amorphous SiO2 with 4.1 OH per nm², MoF6 adsorbed on a full inhibitor layer of butylphosphonic acid (bound by BuPO3H2 + OH* → PC4H10O3* + H2O; 3.4 per nm²), 1.45 nm² cell, gas at 10 Pa; transition-state theory on rev-vdW-DF2//r²SCAN+rVV10 (remark: not checked against measurements; one patch of a glass that a learned potential made; the slab has a lower form; with estimated vibrations); log10 θeq of the intact molecule at 400 °C, neglecting reactions: -9.6